Simulation summary

wurtzite ZnS with 4.17% Ca on the cation sublattice (zero pressure, one Zn$_{46}$Ca$_2$S$_{48}$ SQS, single-domain state) was studied in DFT-PBEsol (remark: not checked against measurements), where its C$_{11}$ equals 118 GPa, its C$_{12}$ equals 58 GPa, its C$_{13}$ equals 49 GPa, its C$_{33}$ equals 132 GPa and its C$_{44}$ equals 26 GPa. Within DFT-PBEsol, Se-doped wurtzite Zn$_{0.67}$Mg$_{0.33}$O (4.17% anion substitution) (zero pressure, one Zn$_{32}$Mg$_{16}$O$_{46}$Se$_2$ SQS, single-domain state) (remark: not checked against measurements) is found to have a C$_{11}$ of 189 GPa, a C$_{12}$ of 109 GPa, a C$_{13}$ of 97 GPa, a C$_{33}$ of 179 GPa and a C$_{44}$ of 40 GPa. Mg-doped, O-deficient Pca2_1 Hf$_{0.5}$Zr$_{0.5}$O$_2$ with Mg on 3.12% of cation sites and O vacancies on 1.56% (charge-compensating) plus 1.56% (uncompensated) of the O sites (zero stress, single Zr$_{16}$Hf$_{15}$MgO$_{62}$ SQS, single domain, axis 1 ∥ long axis, axis 3 ∥ P (fluorite reference)) was studied in DFT (r2SCAN) (remark: not checked against measurements), where its C$_{11}$ equals 334 GPa, its C$_{22}$ equals 386 GPa, its C$_{33}$ equals 383 GPa, its C$_{23}$ equals 124 GPa, its C$_{13}$ equals 98 GPa and its C$_{12}$ equals 128 GPa. Within r2SCAN+rVV10, Pca2₁ ZrO$_2$ with 6.25% La on cation sites and 3.12% Cl on anion sites (zero stress, single Zr$_{30}$La$_2$O$_{62}$Cl$_2$ SQS, single domain, axis 1 ∥ long axis, axis 3 ∥ P (fluorite reference)) (remark: not checked against measurements) is found to have a C$_{11}$ of 332 GPa, a C$_{22}$ of 341 GPa, a C$_{33}$ of 326 GPa, a C$_{23}$ of 111 GPa, a C$_{13}$ of 93 GPa and a C$_{12}$ of 133 GPa. Ge- and Ce-codoped o-ZrO$_2$ (Pca2₁), Ge at 6.25% and Ce at 6.25% of the cation sublattice (zero stress, single Zr$_{28}$Ge$_2$Ce$_2$O$_{64}$ SQS, single domain, axis 1 ∥ long axis, axis 3 ∥ P (fluorite reference)) was studied in r2SCAN+rVV10 (remark: not checked against measurements), where its C$_{11}$ equals 289 GPa, its C$_{22}$ equals 356 GPa, its C$_{33}$ equals 369 GPa, its C$_{23}$ equals 125 GPa, its C$_{13}$ equals 105 GPa and its C$_{12}$ equals 115 GPa. polar Pca2₁ Hf$_{0.25}$Zr$_{0.75}$O$_2$ containing La on 6.25% of cation sites together with compensating O-site vacancies on 1.56% of O sites (zero stress, single Zr$_{23}$Hf$_7$La$_2$O$_{63}$ SQS, single domain, axis 1 ∥ long axis, axis 3 ∥ P (fluorite reference)) was studied in DFT (LDA) (remark: not checked against measurements), where its C$_{11}$ equals 373 GPa, its C$_{22}$ equals 363 GPa, its C$_{33}$ equals 356 GPa, its C$_{23}$ equals 127 GPa, its C$_{13}$ equals 125 GPa and its C$_{12}$ equals 153 GPa. Within r2SCAN+rVV10, polar orthorhombic (Pca21) Hf$_{0.75}$Zr$_{0.25}$O$_2$ with Ti on 6.25% of the cation sites (zero stress, single Hf$_{23}$Zr$_7$Ti$_2$O$_{64}$ SQS, single domain, axis 1 ∥ long axis, axis 3 ∥ P (fluorite reference)) (remark: not checked against measurements) is found to have a C$_{11}$ of 368 GPa, a C$_{22}$ of 402 GPa, a C$_{33}$ of 392 GPa, a C$_{23}$ of 125 GPa, a C$_{13}$ of 100 GPa and a C$_{12}$ of 137 GPa. Ge- and Sn-codoped o-ZrO$_2$ (Pca2₁), Ge at 3.12% and Sn at 3.12% of the cation sublattice (zero stress, single Zr$_{30}$GeSnO$_{64}$ SQS, single domain, axis 1 ∥ long axis, axis 3 ∥ P (fluorite reference)) was studied in DFT-PBEsol (remark: not checked against measurements), where its C$_{11}$ equals 314 GPa, its C$_{22}$ equals 362 GPa, its C$_{33}$ equals 360 GPa, its C$_{23}$ equals 122 GPa, its C$_{13}$ equals 94 GPa and its C$_{12}$ equals 122 GPa.